## HfZrO4 [Pc], Al on Zr's site next to W on Hf's site, polar orthorhombic phase, Hf and Zr in alternate (001) planes, charge +2, spin 1/2, about C1 symmetry, nucleus: Zr with 7 O at 2.06 to 2.30 Å, 3.64 Å from the atom with the most spin
PBEsol on HSE06 geometries results
quadrupole coupling eQVzz/h of ⁹¹Zr: -16.9 MHz
net spin on the atom (in its Voronoi cell): 0.000 electrons